First-principles data

Hf3Ge3N8 [R-3m], -1.5% biaxial strain in the (11-20) plane by OFR2 -> energy relative to the unstrained structure 6.668 meV per atom, average in-plane normal stress (+ tensile, − compressive) -5.736 GPa
AlNaSe2 [C2/c, no. 15], biaxially strained by +0.8% in the (001) plane by DFT-LDA (remark: doubtful: it relaxed to a cell whose proportions differ from the given one's by over 8%) -> energy relative to the unstrained structure 0.497 meV per atom, average in-plane normal stress (+ tensile, − compressive) 0.279 GPa
AlYF6 [Fm-3m, no. 225], biaxially strained by +3% in the (001) plane by mBEEF -> energy relative to the unstrained structure 20.74 meV per atom, average in-plane normal stress (+ tensile, − compressive) 6.850 GPa
Sn3Ge8Pb [P3m1, no. 156], biaxially strained by -0.75% in the (11-20) plane by GFN1-xTB (tight binding) -> energy relative to the unstrained structure 1.076 meV per atom, average in-plane normal stress (+ tensile, − compressive) -0.754 GPa
ZnHg2SeTe2 [Imm2, no. 44], uniaxially strained by -1.2% along [100] by GGA-PBEsol -> energy relative to the unstrained structure 0.642 meV per atom, uniaxial stress (+ tensile, − compressive) -0.568 GPa
GaRhS [Pmn21, no. 31], uniaxially strained by +2% along [010] by GGA-PBEsol -> energy relative to the unstrained structure 3.458 meV per atom, uniaxial stress (+ tensile, − compressive) 3.542 GPa
SnSi2Ge3 [P3m1, no. 156], (0001) biaxial strain, ε∥ = -1.5%, ε⊥ = 0 by r2SCAN meta-GGA -> energy relative to the unstrained structure 6.578 meV per atom, average in-plane normal stress (+ tensile, − compressive) -2.878 GPa
ordered Ge0.75Si0.25 [Pmma, no. 51], biaxially strained by +3% in the (010) plane by GGA-PBEsol -> energy relative to the unstrained structure 18.66 meV per atom, average in-plane normal stress (+ tensile, − compressive) 4.540 GPa
Ga3AlN3Sb [Cm], -1.2% biaxial strain in the (001) plane by HSE06 hybrid DFT -> energy relative to the unstrained structure 2.385 meV per atom, average in-plane normal stress (+ tensile, − compressive) -2.217 GPa
rutile-type ZrO2, (001) biaxial strain, ε∥ = +3%, ε⊥ = 0 by GGA-PBEsol -> energy relative to the unstrained structure 27.57 meV per atom, average in-plane normal stress (+ tensile, − compressive) 11.13 GPa
wurtzite InN [P63mc, no. 186], +4.5% [1-100]/[0001] shear strain by DFT-LDA -> energy relative to the unstrained structure 4.684 meV per atom, shearing stress (τ) 2.233 GPa
Mg4CsPAs2 [P4/mmm, no. 123], biaxially strained by -2% in the (100) plane by r2SCAN meta-GGA -> energy relative to the unstrained structure 5.053 meV per atom, average in-plane normal stress (+ tensile, − compressive) -1.591 GPa
ordered Si0.5Sn0.5 [P63mc, no. 186], biaxially strained by -1.5% in the (0001) plane by GFN1-xTB (tight binding) -> energy relative to the unstrained structure 3.817 meV per atom, average in-plane normal stress (+ tensile, − compressive) -1.507 GPa
InZnTi4N2 [P-6m2, no. 187], uniaxially strained by -1% along [1-100] by PET-MAD-S 1.6 (machine-learned potential) -> energy relative to the unstrained structure 0.990 meV per atom, uniaxial stress (+ tensile, − compressive) -2.302 GPa
ordered CaSe0.25Te0.75 [Cmmm, no. 65], +3% strain along the [010] axis, no transverse cell relaxation by GGA-PBEsol -> energy relative to the unstrained structure 7.246 meV per atom, uniaxial stress (+ tensile, − compressive) 2.449 GPa
In2NP [P3m1], -0.75% biaxial strain in the (0001) plane by GGA-PBEsol -> energy relative to the unstrained structure 0.972 meV per atom, average in-plane normal stress (+ tensile, − compressive) -1.095 GPa
delafossite AlCuO2 [R-3m, no. 166], +2% strain along the [0001] axis, no transverse cell relaxation by PET-OMat-S (machine-learned potential) -> energy relative to the unstrained structure 6.461 meV per atom, uniaxial stress (+ tensile, − compressive) 9.862 GPa
tetragonal SiS2 [I-42d, no. 122], +2.25% [110]/[001] shear strain by DFT-LDA -> energy relative to the unstrained structure 1.373 meV per atom, shearing stress (τ) 0.956 GPa
AlPd2Mg2 [Immm, no. 71], +1.5% strain along the [001] axis, no transverse cell relaxation by EAM (force field) (remark: doubtful: it relaxed to a cell whose proportions differ from the given one's by over 8%) -> energy relative to the unstrained structure 1.250 meV per atom, uniaxial stress (+ tensile, − compressive) 1.366 GPa
NiCoTe2O2 [P4mm, no. 99], biaxially strained by +2.4% in the (001) plane by GGA-PBEsol (remark: doubtful) -> energy relative to the unstrained structure 11.33 meV per atom
Cd4HgSSe4 [R3m], +0.8% biaxial strain in the (0001) plane by PET-MAD-S 1.6 (machine-learned potential) -> energy relative to the unstrained structure 0.930 meV per atom, average in-plane normal stress (+ tensile, − compressive) 0.656 GPa
Hg2ZnAu6Pt3 [Cmm2, no. 35], biaxially strained by -1% in the (100) plane by PET-OMat-S (machine-learned potential) -> energy relative to the unstrained structure 0.950 meV per atom, average in-plane normal stress (+ tensile, − compressive) -0.888 GPa
AuLiH2 [R-3m, no. 166], -3% strain along the [11-20] axis, no transverse cell relaxation by PBEsol0 -> energy relative to the unstrained structure 2.023 meV per atom, uniaxial stress (+ tensile, − compressive) -2.225 GPa
CaAg4P2 [Cmmm], +0.8% biaxial strain in the (001) plane by PET-MAD-S 1.6 (machine-learned potential) -> energy relative to the unstrained structure 0.836 meV per atom, average in-plane normal stress (+ tensile, − compressive) 0.875 GPa
Ge2N2O [Cmc21, no. 36], uniaxially strained by +1% along [010] by r2SCAN meta-GGA -> energy relative to the unstrained structure 0.642 meV per atom, uniaxial stress (+ tensile, − compressive) 1.500 GPa
ordered Mg0.8Zn0.2O [I4/m, no. 87], biaxially strained by +0.5% in the (100) plane by r2SCAN meta-GGA -> energy relative to the unstrained structure 0.435 meV per atom, average in-plane normal stress (+ tensile, − compressive) 1.713 GPa
AlGa5P4As2 [P3m1, no. 156], uniaxially strained by -2% along [11-20] by GFN1-xTB (tight binding) -> energy relative to the unstrained structure 2.070 meV per atom, uniaxial stress (+ tensile, − compressive) -1.455 GPa
triclinic CaGe2O5, biaxially strained by -2% in the (100) plane by PET-OMat-S (machine-learned potential) -> energy relative to the unstrained structure 7.952 meV per atom, average in-plane normal stress (+ tensile, − compressive) -5.478 GPa
tetradymite (Bi2Te2S) [R-3m], +1.2% shear strain between [11-20] and [0001] by DFT-LDA -> energy relative to the unstrained structure 0.395 meV per atom, shearing stress (τ) 0.352 GPa
MgCaO2 [R-3m], -2.4% biaxial strain in the (0001) plane, other dimensions held by SevenNet-l3i5 (machine-learned potential) -> energy relative to the unstrained structure 12.30 meV per atom, average in-plane normal stress (+ tensile, − compressive) -7.313 GPa
ordered CuIn0.5Ga0.5Te2 [I-42m, no. 121], biaxially strained by +1.5% in the (001) plane by WC -> energy relative to the unstrained structure 2.261 meV per atom, average in-plane normal stress (+ tensile, − compressive) 0.904 GPa
ordered Sn0.5Si0.5O2 [Cmmm, no. 65], uniaxially strained by -1% along [001] by GGA-PBEsol -> energy relative to the unstrained structure 1.231 meV per atom, uniaxial stress (+ tensile, − compressive) -3.789 GPa